Simulation summary

When the etch step Cl(g) → Cl (on its neighbour Si), with the surface's Ge-Si (the named bond) parted (the first reaction of Cl• near the Ge-Si dimer bond of (*Si)2(*SiCl)GeCl; Ge in place of the reacting Si atom) on (2×1) Si(100) with Cl on every dimer atom, one each (1.18 nm² cell) is calculated with r2SCAN+rVV10 (remark: its electronic state is in doubt; the etchant has already bound at the start; the saddle may be that of another motion), the silicon-chlorine distance in the transition-state geometry, for the bond that forms is 2.51 angstrom and the lower bound on the barrier's imaginary frequency along the reaction coordinate at the transition state is 173 1/cm.
When the etch step (*O)SiF3 + HCl(g) → *OH + SiClF3(g) (HCl breaking the last Si-O back bond; once the site has reacted with 1 HF) on amorphous SiO2 with an areal fluorine density of 4.1 atoms/nm² (at the Si that starts bonded to F at 1.56, F at 1.57, F at 1.57 and O at 1.61 Å, whose 1.61 Å bond breaks, 1.45 nm² cell) is calculated with r2SCAN+rVV10 (remark: one patch of a glass that a learned potential made; one site of one small amorphous model; the surface is metastable, as it has a lower form), the Si-Cl distance at the transition state (a bond that the reaction forms) is 2.38 Å, the O-H distance at the transition state (a bond that the reaction forms) is 1.13 Å, the scissile Cl–H bond length in the transition structure is 1.65 angstrom, the scissile Si–O bond length in the transition structure is 1.77 angstrom and the lower limit for the imaginary reaction-coordinate frequency of the activated complex is 428 1/cm.